First-principles data

TiCoSi (P-62m), Mg substituting for Ti, 16.7% Mg
functional: HSE06
DOS within ~0.4 eV of EF: 0.297 states/eV per atom

Pd2Au3In3 intermetallic (P31m, No. 157), Ni_{Au}, 1 in every 9 substituted
functional: r²SCAN
DOS within ~0.4 eV of EF: 0.272 states/eV per atom

CaLa4Zn5 intermetallic (P4/mmm, No. 123), (110) slab, 5.2 Å thick
functional: vdW-DF2
DOS within ~0.2 eV of EF: 1.433 states/eV per atom

Ti3Ru2Sn3 (P-62m)
functional: MACE-MPA-0 (machine-learned potential)
C44: 49.53 GPa
Poisson's ratio (Hill): 0.319
longitudinal wave speed cL in a polycrystal: 4.867 km/s
shear sound speed (polycrystalline): 2.509 km/s
ΘD (elastic): 320.8 K

ZrTaC2 (zirconium tantalum carbide) (Pmmn, No. 59), (010) slab, 9.1 Å thick
functional: mBEEF
work function: 3.6 eV

HfTiTe4 (P2/m), sheet, 3 layers
functional: rVV10
cleavage energy: 0.5 J/m²

HfSnS2Se2 (C2, No. 5), Cl_{S} (3-fold site), 1 in every 8 substituted
functional: r²SCAN
ΔE_sub: -0.9 eV

BaCoF6 (barium cobalt fluoride) (R-3m, No. 166), (11-20) slab, 3.6 Å thick
functional: HSE06
calculated band gap: 3.0 eV

Ba2Nb5O9 (barium niobium oxide) (P4/mmm, No. 123), Hf_{Ba}, 1 in every 4 substituted
functional: PET-MAD-S 1.6 (machine-learned potential)
ΔE_sub: 4.7 eV

Mn2Fe3Ni5 (P2/m)
functional: SOGGA11
spin polarisation in the vicinity of the Fermi level: 7.51 %
highest spin moment of any atom: 2.372 μB

FeCoPt6Cu8 (P-1)
functional: r2SCAN+rVV10
V/N: 13 Å3/atom

Y2IrNiAl (Imm2), (100) surface, 8.3 Å film
functional: LDA
DOS within ~0.2 eV of EF: 0.856 states/eV per atom

CdSnSb2, (110) film, about 14 Å thick
functional: HSEsol
IP: 4.9 eV

Nb10Sn7 intermetallic (P-31m, No. 162), O_{i}^{×}, 34 atoms/cell
functional: LDA
DOS within ~0.4 eV of EF: 0.674 states/eV per atom

RbNa2H3 (rubidium sodium hydride) (Immm, No. 71)
functional: MACE-MPA-0 (machine-learned potential)
B0: 18 GPa

Ba2SrNBi (P2/m, No. 10)
functional: HSE06
calculated maximum gap around the Fermi energy: 0.266 eV
calculated gap between the highest occupied and lowest unoccupied levels: 0.266 eV